DFT results

r2SCAN+rVV10 predicts that the band of the antisymmetric C-H stretch of CH3 bonded to C (the higher in wavenumber of 2 such; one mode per cell) at the reacting site after the step EtSH → SEt* + H* (EtSH dissociates at a bond to H) on pristine Cu(111) (0.9 nm² surface cell) (remark: not checked against measurements; the product may have lower forms) has an IR band intensity per simulation cell (electric field along the surface normal) of 2.1 km/mol. r2SCAN+rVV10 predicts that the band of the symmetric N-H stretch of weakly hydrogen-bonded NH2 bonded to Si (one mode per cell) at the reacting site after the step N-H* + SiMe2(NMe2)2 → N-SiMe2(NMe2)* + HNMe2 on β-Si3N4(0001) with NH2 and NH coverages of 6.0 and 6.0 nm⁻² (1.5 nm² surface cell) (remark: not checked against measurements; the product may have lower forms) has an IR band intensity per simulation cell (electric field along the surface normal) of 31 km/mol. PBEsol gives the band of the bend of OH bonded to two Al (the highest in wavenumber of 3 such; one mode per cell) at the reacting site before the step O-H* + SiCl4 → O-SiCl3* + HCl on hydroxylated α-Al2O3(0001) slab bearing 15.3 bridging OH per square nanometer of surface (1.4 nm² surface cell) (remark: not checked against measurements) an IR band intensity per simulation cell (electric field along the surface normal) of 2.3 km/mol. PBEsol predicts that the band of the bend of OH bonded to Si (mixed with the antisymmetric Si-O stretch of OH bonded to Si; motion of the slab's own bonds; the 2nd highest in wavenumber of 4 such; one mode per cell) at the reacting site before the step O-H* + HfCl4 → O-HfCl3* + HCl on amorphous SiO2 with 4.1 OH per nm² (1.5 nm² cell) (remark: not checked against measurements; one small patch, and a learned potential made the glass; rough, from few k-points) has an I_IR per cell (in-plane, x + y) of 27 km/mol. rev-vdW-DF2 gives the band of the bend of OH bonded to two Sn (the lower in wavenumber of 2 such; 6 modes per cell) on hydroxylated rutile SnO2(110), with 4.7 terminal OH and 4.7 bridging OH per nm² (1.3 nm² surface cell) (remark: not checked against measurements) an IR band intensity per simulation cell (electric field along the surface normal) of 100 km/mol. rev-vdW-DF2 predicts that the band of the antisymmetric C-H stretch of CH3 bonded to N (the lower in wavenumber of 2 such; 9 modes per cell) at the reacting site after the step Ge-H* + Hf(NMe2)4 → Ge-Hf(NMe2)3* + HNMe2 on Ge(100)-(2×1)-H phase with all dimers doubly occupied as H–Ge–Ge–H (1.3 nm² surface cell) (remark: not checked against measurements; the product may have lower forms) has an IR band intensity per simulation cell (electric field along the surface normal) of 110 km/mol. PBEsol gives the band of the bend of OH bonded to two Hf (mixed with the Hf-O stretch of OH bonded to two Hf; the 5th highest in wavenumber of 5 such; one mode per cell) at the reacting site after the step (O)2HfCl2* + H2O → (O)2HfCl(OH)* + HCl (earlier: HfCl4 binds at O-H and loses Cl as HCl, then the grafted group loses Cl as HCl to another O-H) on hydroxylated (-111) surface of monoclinic HfO2 with 2.3 terminal OH/nm² and 2.3 bridging OH/nm² (1.3 nm² surface cell) (remark: not checked against measurements; the product may have lower forms; rough, from few k-points) an I_IR per cell (in-plane, x + y) of 130 km/mol. rev-vdW-DF2 gives the band of the N-H stretch of weakly hydrogen-bonded NH bonded to three Al (2 modes per cell) at the reacting site before the step N-H* + HfCl4 → N-HfCl3* + HCl on AlN(10-10) passivated with one NH2 group on every outermost Al and one H atom on every outermost N (0.9 nm² surface cell) (remark: not checked against measurements) an IR band intensity per simulation cell (electric field along the surface normal) of 36 km/mol. r2SCAN+rVV10 predicts that the band of the scissor of PH2 bonded to Ge (one mode per cell) at the reacting site after the step PH3(g) → PH2* + H* (at the two atoms of one dimer (bare Ge and bare Ge)) on silicon (001) (clean, 2x1 reconstruction) (2.4 nm² surface cell) (remark: not checked against measurements; this method's intensities are noisy on Si and Ge, and weak ones by twofold or more; the product may have lower forms) has an IR band intensity per simulation cell (electric field along the surface normal) of 1.1 km/mol. rev-vdW-DF2 predicts that the band of the antisymmetric deformation of CH3 bonded to Si (mixed with the antisymmetric deformation of CH3 bonded to Ru and Si; 2 modes per cell) at the reacting site before the step Cl* + SiMe3* → SiMe3Cl (earlier: SiMe3Cl dissociates at its bond to Cl) on pristine Ru(0001) (1.0 nm² surface cell) (remark: not checked against measurements) has an IR band intensity per simulation cell (electric field along the surface normal) of 1.0 km/mol. PBEsol gives the band of the bend of OH bonded to two Ga (mixed with the bend of OH bonded to Ga; the 4th highest in wavenumber of 6 such; 2 modes per cell) on hydroxylated β-Ga2O3(010), with 5.8 terminal OH and 5.8 bridging OH per nm² (1.4 nm² cell) (remark: not checked against measurements; rough, from few k-points) an I_IR per cell (in-plane, x + y) of 120 km/mol. PBEsol predicts that the band of the scissor of NH2 bonded to Ga (the 3rd highest in wavenumber of 4 such; 2 modes per cell) on GaN(0001) with Ga on-top site coverages θ(NH2) = 0.75 and θ(NH3) = 0.25 (1.0 nm² surface cell) (remark: not checked against measurements; the slab has an unscreened polarization field; rough, from few k-points) has an I_IR per cell (in-plane, x + y) of 39 km/mol. r2SCAN+rVV10 gives the band of the Si-H stretch of SiH bonded to three C (the higher in wavenumber of 2 such; 2 modes per cell) at the reacting site before the step SiH4(g) → SiH3* + H* (at two bonded surface atoms (bare Si and bare C)) on SiC(11-20) (4H polytype, otherwise H-capped) (1.1 nm² surface cell) (remark: not checked against measurements) an IR band intensity per simulation cell (electric field along the surface normal) of 41 km/mol. rev-vdW-DF2 predicts that the band of the bend of GeH bonded to two Ge and Si (2 modes per cell) at the reacting site after the step Si-H* + Hf(NMe2)4 → Si-Hf(NMe2)3* + HNMe2 on Si0.5Ge0.5(100)-(2×1), with one H on each dimer atom (1.2 nm² cell) (remark: not checked against measurements; one random arrangement of the alloy; the product may have lower forms) has an IR band intensity per simulation cell (electric field along the surface normal) of 0.2 km/mol. r2SCAN+rVV10 gives the band of the bend of OH bonded to two In (one mode per cell) at the reacting site before the step O-H* + MoO2Cl2 → O-MoO2Cl* + HCl on hydroxylated (111) surface of bixbyite In2O3 with a bridging OH density of 3.4 nm⁻² (1.8 nm² surface cell) (remark: not checked against measurements) an IR band intensity per simulation cell (electric field along the surface normal) of 0.2 km/mol. PBEsol predicts that the band of the skeletal bend at C bonded to As and three C (mixed with the rock of CH3 bonded to C; the 3rd highest in wavenumber of 3 such; 2 modes per cell) at the reacting site after the step AsH2C(CH3)3(g) → AsHC(CH3)3* + H* (at two bonded surface atoms (bare Al and bare As)) on clean AlAs(110) (1.4 nm² surface cell) (remark: not checked against measurements; the product may have lower forms; rough, from few k-points) has an I_IR per cell (in-plane, x + y) of 4.8 km/mol. r2SCAN+rVV10 predicts that the band of the Si-H stretch of SiH bonded to Ge and two Si (one mode per cell) at the reacting site after the step SiH2Cl2(g) → SiHCl2* + H* (at the two atoms of one dimer (bare Si and bare Si)) on clean Si0.75Ge0.25(001)-2×1 (2.4 nm² surface cell) (remark: not checked against measurements; this method's intensities are noisy on Si and Ge, and weak ones by twofold or more; the product may have lower forms) has an IR band intensity per simulation cell (electric field along the surface normal) of 7.3 km/mol.